DFT results

At the r²SCAN+rVV10 level, C16H18CuN4O12 [P-1] shows a me* of 4.00 mₑ.

At the DFT (r2SCAN) level, half-Heusler ScNiSb [F-43m] shows a me* of 0.77 mₑ.

At the r²SCAN+rVV10 level, ordered In0.75Al0.25As [P-43m] shows a me* of 0.06 mₑ.

According to DFT (r2SCAN), Sr3EuIrO6 [R-3c] has a me* of 14.00 mₑ.

According to DFT (r2SCAN), LiTiCoSn [F-43m] has a me* of 3.80 mₑ.

According to DFT (r2SCAN), ZnSnF4 [P1] has a me* of 1.00 mₑ.

At the r²SCAN+rVV10 level, Sr5RhCl5 [C2/m] shows a me* of 2.60 mₑ.

At the r²SCAN+rVV10 level, Ba2AuO2Br [R-3m] shows a me* of 0.70 mₑ.

According to r²SCAN+U, BaYFeO4 [Pnma] has a me* of 8.00 mₑ.

According to r²SCAN+rVV10, HoBr2Cl [C2/m] has a me* of 1.30 mₑ.

At the r²SCAN+rVV10 level, RbAgPo [P6_3/mmc] shows a me* of 0.03 mₑ.

At the r²SCAN+rVV10 level, CaMg2Br6 [C2/m] shows a me* of 0.48 mₑ.

At the DFT (r2SCAN) level, TiFeIrAl [F-43m] shows a me* of 0.89 mₑ.

At the r²SCAN+rVV10 level, RbBeP [C2/m] shows a me* of 0.84 mₑ.

At the r²SCAN+rVV10 level, C12H18N2O2 [C2/c] shows a me* of 12.00 mₑ.

According to DFT (r2SCAN), Na2PtH4 [I4/mmm] has a me* of 0.57 mₑ.

At the DFT (r2SCAN) level, RbGdO2 [R-3m] shows a me* of 0.65 mₑ.

According to r²SCAN+U, BaMn(CO3)F2 [P63/m] has a me* of 3.50 mₑ.

At the DFT (r2SCAN) level, RbTl2AlF6 [R-3m] shows a me* of 0.59 mₑ.

According to DFT (r2SCAN), Nb2Pt3S8 [Pbam] has a me* of 0.59 mₑ.

At the r²SCAN+rVV10 level, C24H18N6O2 [P-1] shows a me* of 3.90 mₑ.

At the r²SCAN+rVV10 level, SrZrSe3 [Pnma] shows a me* of 0.58 mₑ.

According to r²SCAN+rVV10, Cs4PtP2 [R-3m] has a me* of 1.60 mₑ.

According to DFT (r2SCAN), KPbInF6 [Imma] has a me* of 1.10 mₑ.

At the DFT (r2SCAN) level, Ba3WO5Cl2 [Cmcm] shows a me* of 2.70 mₑ.

According to r²SCAN+U, KBaUO4 [I4mm] has a me* of 2.90 mₑ.

According to DFT (r2SCAN), ZnV4S8 [F-43m] has a me* of 0.78 mₑ.

According to r²SCAN+rVV10, Mn2TiS6 [C2/m] has a me* of 0.70 mₑ.

At the DFT (r2SCAN) level, CaPtF5 [C2/c] shows a me* of 1.70 mₑ.

According to r²SCAN+rVV10, ErBr3 [C2/m] has a me* of 0.98 mₑ.

At the r²SCAN+rVV10 level, Rb5LiO2Se [P4/mmm] shows a me* of 0.45 mₑ.

According to r²SCAN+U+rVV10, TlYCrBr6 [C2] has a me* of 5.30 mₑ.